A (11-20)-oriented surface of MgPd4Sn2Y (R-3m) (4.6 Å film) was studied in r²SCAN (remark: doubtful), where its mean density of states in a window of roughly ±0.2 eV centred on EF equals 0.568 states/eV per atom.
Within r2SCAN+SOC, the (100) surface of CaPdBN (P4/nmm) (9.3 Å film) is found to have an EA of 3.0 eV.
SiTe2 (P4_12_12) was studied in LC-ωPBE, where its computed band gap equals 6.1 eV.
Ge2Ni3 (R-3m) was studied in WC, where its mean density of states in a window of roughly ±0.2 eV centred on EF equals 0.583 states/eV per atom.
A (010)-oriented surface of AlGaN2 (Cm) (6.3 Å film) was studied in GGA-PBEsol, where its E_vac − E_VBM equals 5.9 eV.
Within HSE, As incorporated on the Se sublattice (AsSe) (next to 3 Al) in a sheet of AlInSe3 (8.33% As) is found to have a computed HOMO-LUMO energy gap ΔEHL of 0.000 eV.
Within TM, Ta incorporated on the Ti sublattice (TaTi) in Se4TiZr (P2/m) (1 in 4) is found to have a mean density of states in a window of roughly ±0.4 eV centred on EF of 0.345 states/eV per atom.
Within DFT-LDA, ZrTiAs2Se2 (Imm2) is found to have a mean density of states in a window of roughly ±0.4 eV centred on EF of 0.235 states/eV per atom.
A (001)-oriented surface of Pd4Ti (I4/m) (5.8 Å film) was studied in PET-OMAD-S (machine-learned potential), where its γ_surf equals 1.9 J/m2.
A (101)-oriented surface of SnZr2 (I4/mmm) (13.8 Å film) was studied in HSE (remark: doubtful: it includes the strain energy of another functional's geometry), where its γ_surf equals 1.8 J/m2.
Ge substituting for Tl in AgCuTl2Cl6 (I4/mmm) (1 in 8) was studied in rMS-RPBEl, where its mean density of states in a window of roughly ±0.4 eV centred on EF equals 0.246 states/eV per atom.
A (010)-oriented surface of AgNiSe3 (C2/m) (5.8 Å film) was studied in PBEsol+DMFT, where its largest long-lived d-shell local moment in the paramagnetic state equals 0.185 μ_B, its maximum instantaneous local moment of a d shell equals 1.073 μ_B and its QP mass enhancement equals 1.312.
Ag21AlSn2 (Immm) was studied in MACE-MPA-0 (machine-learned potential), where its average volume per atom equals 18 Å3/atom.
Within HSE, HgMg2Se2Te (P3m1) is found to have an average volume per atom of 29 Å3/atom.
Within r²SCAN, a (010)-oriented surface of B4FeHf (Cmmm) (9.0 Å film) is found to have a γ_surf of 3.0 J/m2.
Within r²SCAN, a (001)-oriented surface of BeP2 (P4_12_12) (8.5 Å film) is found to have an EA of 4.1 eV.
Co incorporated on the Mn sublattice (CoMn) in B4MnTa (P6/mmm) (1 in 8) was studied in PET-OMat-S (machine-learned potential), where its ΔE_sub equals 1.1 eV.
A (010)-oriented surface of Au3InPd (Cmcm) (10.7 Å film) was studied in HSE, where its E_vac − EF equals 4.8 eV.
TiNb5Mo6 (Immm) was studied in GGA-PBEsol, where its computed band gap equals 0.0 eV.
A (11-20)-oriented surface of CoLa6Rh (R-3) (10.1 Å film) was studied in HSE, where its computed band gap equals 0.0 eV.
Within r²SCAN, Ru substituting for Co in a sheet of CoO2 (1 in 12) is found to have an E_vac − EF of 7.9 eV.
Within HSE, a (10-10)-oriented surface of Pt7Rh2 (P-31m) (8.2 Å film) (remark: doubtful: it includes the strain energy of another functional's geometry) is found to have a γ_surf of 2.1 J/m2.
Within HSE, CaGe2PdPt (I-4m2) is found to have a computed band gap of 0.0 eV.
AlMgY2 (P4/mmm) was studied in r²SCAN, where its mean density of states in a window of roughly ±0.4 eV centred on EF equals 0.657 states/eV per atom.
Within vdW-DF2, Br6CsPbTl (P312) is found to have a computed band gap of 1.4 eV.
Within r2SCAN+SOC, a (100)-oriented surface of ClHgTl (P4/nmm) (8.7 Å film) is found to have a γ_surf of 0.2 J/m2.
Ni2Pd9Te (P4/mmm) was studied in PBEsol+DMFT, where its largest long-lived d-shell local moment in the paramagnetic state equals 0.787 μ_B and its maximum instantaneous local moment of a d shell equals 1.046 μ_B.
Within HSE, a (11-20)-oriented surface of AsCaMg2Sb (P3m1) (11.2 Å film) is found to have a γ_surf of 0.7 J/m2.
Ga3AlN4 (R3m) was studied in HSE, where its unit cell dimension a equals 3.157 Å, its unit-cell edge length c equals 30.94 Å, its crystal density equals 5.450 g/cm³, its average nearest-neighbour interatomic distance equals 1.922 Å and its minimum interatomic distance equals 1.883 Å.
Within GGA-PBEsol, LaNiCu2 (R3m) is found to have a lowest q = 0 optical phonon frequency ν_opt (minus sign if imaginary) of 68.55 cm^-1.
A (110) surface slab of Au2BiSr2 (about 14 Å thick (on the ordered crystal's own axes)) was studied in HISS, where its mean density of states in a window of roughly ±0.2 eV centred on EF equals 0.239 states/eV per atom.
GaInSe2 (Pmm2) was studied in DFT-LDA, where its computed min. direct gap equals 0.419 eV.